DFT results

1. amorphous InZnO_x (In/Zn = 2/1), In atom (neighbours O at 2.08, 2.08, 2.16 and 2.29 Å; H at 1.81 Å; nearest metal In at 2.99 Å; 1.81 Å from the defect) at an O vacancy with one H 2.7 Å away (charge 0; as H on metal; the missing O was bonded to 3 In; the metals nearest to the vacant site are In at 1.7 Å, Zn at 2.4 Å, In at 2.5 Å, Zn at 2.5 Å and Zn at 3.2 Å): LAK on r2SCAN geometries (remark: a learned potential made the glass; the structure isn't a minimum in HSE06; it may ionize in a larger cell; this form is never the stable one in HSE06) s-projected atomic spin population (PAW sphere) -0.006 electrons, l = 1 projected spin population in the atom's PAW augmentation sphere 0.000 electrons, d-projected spin population within the atomic PAW sphere 0.011 electrons
2. wurtzite Al0.75Y0.25N(0001) sandwiched between short-circuited Zr-terminated ZrB2(0001) electrodes, 8 cation planes thick, ordered alloy with zigzag chains of the rarer cation, AlB2-type ZrB2 strained to fit the film, abrupt single-domain model: TASK on r2SCAN+rVV10 geometries (remark: the same calculation in r2SCAN+rVV10 missed its lab check; the electrode is strained by up to 5.6%; carriers spilled into the film in r2SCAN+rVV10, so barriers and fields reflect a pinned band edge, not the interface; includes any change in the interface's bonding) switching-induced shift of the electron injection barrier (P away from minus toward the electrode) -2.57 eV
3. bare Rh(111), band of the umbrella of CH3 bonded to C (2 modes per cell) at the reacting site after the step ZnEt2 → ZnEt* + Et*, 1.0 nm² cell: r2SCAN+rVV10 (remark: such values missed their lab check in r2SCAN+rVV10; the product may have lower forms) harmonic vibrational frequency of the band's lowest mode 1363 cm-1, harmonic wavenumber of the highest mode in the band 1389 cm-1
4. hydroxylated rutile SnO2(110) with 4.7 on-top OH and 4.7 bridging OH per square nanometre, reaction OH* + N2H4 → NHNH2* + H2O (surface group's replacement), 1.29 nm² cell: transition-state theory on rev-vdW-DF2//r2SCAN+rVV10 (remark: not checked against measurements; a spin crossing wasn't calculated; charge probably enters the slab's conduction band, so it's sensitive to the k-mesh and method; sensitive to the slab's thickness) log10 of the number of barrier crossings per second per free site from the gas at 1 Torr, 100 °C 1.2, log10 of the number of barrier crossings per second per free site from the gas at 1 Torr, 200 °C 1.4, log10 of the number of barrier crossings per second per free site from the gas at 1 Torr, 300 °C 1.6, log10 of the number of barrier crossings per second per free site from the gas at 1 Torr, 400 °C 1.7, log k (base 10, s⁻¹) referenced to the adsorbed state, T = 100 °C 4.3, log k (base 10, s⁻¹) referenced to the adsorbed state, T = 200 °C 6.2
5. Ti2CN [I4_1/amd, tetragonal], titanium-vacancy-assisted migration of titanium-site gold, an ordered alloy: PBEsol on r2SCAN geometries (remark: the same calculation in r2SCAN missed its lab check; diffusion in real samples may be far faster) Ea for diffusion, equilibrium cv, vs. bulk Ti 8.32 eV
6. H_i defect in amorphous In-Si-Zn oxide, cation ratio In:Si:Zn = 3:1:2, mean over sites: HSE06 (remark: a learned potential made the glass; not checked against measurements; some of its traps are shallow in r2SCAN, and may ionise in a larger cell) reaction energy ΔE for converting the hydride to OH beside two trapped electrons in the -1 charge state -0.50 eV
7. AlN, defect pair of silicon substituting for aluminum and sulfur substituting for nitrogen, charge +1, spin 1/2, about Cs symmetry, nucleus: S with 3 Al at 2.23 to 2.27 Å and 1 Si at 2.30 Å, part of the defect, 2.3 Å from the atom with the most spin: HSE06 (remark: the isotropic part lacks core polarization) ³³S principal hyperfine coupling constant of smallest magnitude 1.70 MHz, principal component of A(³³S) with the second-largest magnitude 1.71 MHz, ³³S principal hyperfine coupling constant of largest magnitude 2.86 MHz
8. dissociation of adsorbed HCl into Cl* and H* on Mo(321) at a Cl precoverage of 7.2 nm⁻², 1.11 nm² cell: harmonic transition-state theory on r2SCAN+rVV10//rev-vdW-DF2 (remark: the same calculation in rev-vdW-DF2 missed its lab check on clean surfaces' barriers; the saddle has no imaginary mode on a rigid slab; the saddle is mainly another motion than the bond's breaking) log10(k1/s⁻¹), forward step, T = 200 °C 12.3, log10(k1/s⁻¹), forward step, T = 300 °C 12.2, log10(k1/s⁻¹), forward step, T = 400 °C 12.2, log10 kb (s⁻¹ per site, unit coverages) at 300 °C -5.8
9. an extra Cl atom in amorphous Ru70Ta30, in one cell, at the highest saddle of the easiest endless path, with nearby atoms Ru 2.22, Ta 2.30, Ta 2.42, Ru 2.44, Ru 2.61, Ta 2.77, Ta 2.79 Å away: r2SCAN (remark: a learned potential made the glass; no mode is imaginary here, as the unstable one also moves the host) lowest of the three Cl vibrational frequencies with host atoms fixed 74 cm-1, vibrational wavenumber of Cl in the frozen host (intermediate of three modes) 261 cm-1, highest of the three local vibrational mode (LVM) frequencies of Cl in the frozen host 450 cm-1
10. amorphous phase of Hf2Si2O5N2, reaction Si-O + NH3 → Si-NH2 + H-O of one molecule with one Si-O bond, at one 1.61 Å bond picked for a low transition state, with the attacked Si bonded to 3 O and 1 N, and the leaving O to 1 Si and 1 Hf at an angle of 166° to the bond: r2SCAN+rVV10 (remark: barely checked against measurements; a learned potential made the glass; other bonds change too; probably about 0.2 eV too low, to judge by coupled cluster on molecules; the search is unsure in glasses with a metal; the highest of 2 saddles; the attacked bond doesn't fully break; a higher saddle may lie on the way) energy of the activated complex relative to the free gas and the bare glass 0.52 eV
11. amorphous In-Ga-Zn oxide (In:Ga:Zn = 3:2:1), O atom (bonded to 2 In and 1 Ga at 1.93 to 2.16 Å), defect-free, quenched sample 4: r2SCAN (remark: such values missed their lab check; a learned potential made the glass; the sign means little, as η is near 1) ¹⁷O quadrupolar coupling constant C_Q 3.86 MHz, electric field gradient asymmetry parameter 0.96
12. non-crystalline In–Ga–Zn oxide with [In]:[Ga]:[Zn] = 2:1:2, O atom (neighbours Zn at 1.92 Å (which has 4 O), Zn at 1.95 Å (4 O), Zn at 1.96 Å (4 O), In at 2.13 Å (5 O)), defect-free, quenched sample 5, 1 eV broadening, energy scale calibrated to ZnO's measured peak: r2SCAN with half a core hole (remark: such values missed their lab check; a learned potential made the glass) O K-edge absorption onset at a cross section of 0.25 Mb 532.17 eV, intensity-weighted mean energy of the O K-edge absorption (528–548 eV) 539.32 eV, location of the 1st of 4 maxima in the O K-edge absorption cross-section 534.2 eV, O K-edge XAS peak position (peak 2 of 4) 539.1 eV, oxygen K-edge NEXAFS peak position (3rd peak out of 4) 540.9 eV, O K-edge XANES peak energy (peak 4 of 4) 543.9 eV
13. near-interface Si dangling bond with three O back-bonds at SiO2/Si-strained Si0.75Ge0.25(110), 4.3 Å into the amorphous SiO2 from interface 2, total charge 0, reaction: Si-H + HF → Si-F + H2: r2SCAN+rVV10 (remark: one path at one site in one model; not checked against measurements) forward reaction barrier 1.55 eV
14. Pd at the Mo(110)/Ru(0001) coincidence interface, one solute atom per 1.05 nm², matched at 15:16 surface cells, rotated by 24.7°, Ru strained by 3% and 0.9%: RPBE (remark: not checked against measurements; an idealized interface, with no sites tried inside the Ru) segregation energy at the preferred site with respect to the substitutional position in bulk Mo (negative = exothermic) -0.67 eV
15. interstitial O atom in the vicinity of the a-Al2O3/a-SiO2 interface, 2.6 Å into the amorphous Al2O3 from interface 1, bonded to 1 Al + 1 Si at charge +1, bonded to 1 Al + 1 Si at charge -2: HISS (remark: one site in one model; includes a wider rearrangement of the stack; the defect moves or rebonds away from this site; not converged with the cell's size; its depth differs with its charge; the same calculation in HSE06 missed its lab check) U_eff = E(q+1) + E(q−1) − 2E(q) at q = 0 0.08 eV
16. asymmetric 52.2° Σ75 (3 -4 0)/(2 -11 10) grain boundary of CsCl-type NiAl with interstitial oxygen, site ranked 2 of 141 from the most stable by a learned potential, 0.81 solute atoms per nm²: RPBE (remark: not checked against measurements; counted from an added atom in the bulk, though it's lower there on a host's site; may depend on the cell's size) segregation energy from an interstitial site in bulk NiAl (negative if bound) -1.69 eV
17. hydroxylated α-Al2O3(0001), with 15.3 bridging OH per nm², band of the bend of OH bonded to two Al (mixed with the Al-O stretch of O bonded to two Al and Zn; the 3rd highest in wavenumber of 4 such; 4 modes per cell) at the reacting site after the step O-SiMe3* + ZnEt2 → O-ZnEt* + SiMe3Et (earlier: SiMe3(NMe2) binds at O-H and loses NMe2 as HNMe2), 1.4 nm² cell: r2SCAN+rVV10 (remark: the product may have lower forms; less sure, as it couples to atoms that were held) portion of the band attributable to the stated motion 48 %
18. an O vacancy with added N near the interface of amorphous HfO2 on amorphous InGa3Zn2O8, 1.4 Å into the amorphous InGa3Zn2O8 from interface 1: TASK (remark: one site in one model; a metastable level in HSE06; the same calculation in HSE06 missed its lab check) (0/-1) charge transition level above the VBM of amorphous InGa3Zn2O8 1.08 eV
19. TiSi2 [Cmcm, orthorhombic], free-standing (001) slab, 0.71 nm thick,, 4 atomic layers: r2SCAN relaxed interlayer distance between layers 1 and 2 from the top 1.752 Å, relaxed interlayer distance between layers 2 and 3 from the top 1.841 Å, relaxed interlayer distance between layers 3 and 4 from the top 1.752 Å
20. monoclinic Hf0.5Zr0.5O2, space group P21/c, doped with scandium (12.5% of cation sites) and containing 3.12% compensating oxygen vacancies, clamped to the polar phase's (001) plane at -2% biaxial strain, in its own lowest orientation, one quasi-random Hf14Zr14Sc4O62 cell: r2SCAN+rVV10 (remark: not checked against measurements; the polar phase is strongly distorted) energy referenced to the polar Pca21 film -12.1 meV per formula unit
21. a-SiO2 slab carrying 1.4 free OH per nm² of surface, etch step (*O)2Si(OH)2 + H2O(g) + H2O(g) → (*O)Si(OH)3 + *OH + H2O(g) (H2O breaking the Si-O back bond, with a second H2O as the proton's relay; once the site has reacted with 1 H2O), at the Si that starts bonded to O at 1.61, O at 1.62, O at 1.63 and O at 1.63 Å, whose 1.63 Å bond breaks, 1.45 nm² cell: HSE06-D3(BJ)//r2SCAN+rVV10 with a ωB97M-V cluster correction (remark: r2SCAN+rVV10 missed its lab check on barriers; one patch of a glass that a learned potential made; one site of one small amorphous model; the barrier may be largely the molecule's release from another site; the surface is metastable, as it has a lower form) Ea (from the adsorbed state) 0.92 eV, TS energy relative to isolated reactants -0.28 eV, activation energy of the reverse reaction starting from the adsorbed products 0.28 eV
22. β-Si3N4(0001) with NH2 and NH coverages of 6.0 and 6.0 nm⁻², band of the Si-N stretch of NH bonded to Hf and Si (mixed with the motion of the slab's own bonds; twist of NH2 bonded to Hf and Si; 2 modes per cell) at the reacting site before the step N-Hf(NH2)(NMe2)2* + NH3 → N-Hf(NH2)2(NMe2)* + HNMe2 (earlier: Hf(NMe2)4 binds at N-H and loses NMe2 as HNMe2, then NH3 replaces the grafted group's NMe2 with NH2, releasing HNMe2), 1.5 nm² cell: PBEsol (remark: not checked against measurements; rough, from few k-points) IR band intensity per simulation cell (sum over both field directions parallel to the surface) 260 km/mol
23. GaN(0001) with OH on three in four of the top Ga atoms and H2O on the rest, recoil ejection of Ga(OH) from the surface, kick along the outward normal to the group Ga(OH) as a whole, which has 3 Ga-N bonds to the surface and whose Ga lies 2.34 Å below the highest atom, 1.05 nm² cell at 0 K: RPBE on r2SCAN geometries (remark: not checked against measurements) neutral Ga(OH) removal energy at frozen geometry 5.57 eV
24. tetragonal Hf0.5Zr0.5O2 (P42/nmc) whose cation sites are 6.25% La and 6.25% Gd and whose O sites are 3.12% vacant for charge compensation, stress-free, one quasi-random Hf14Zr14La2Gd2O62 cell: r2SCAN+rVV10 (remark: this method missed its lab check; the tetragonal cell is distorted, and is tetragonal only on average) mean static dielectric constant at fixed strain 37.7, lowest principal static dielectric constant at constant strain 24.3, intermediate principal clamped static permittivity ε^S 36.6, largest principal static εr at constant strain 52.2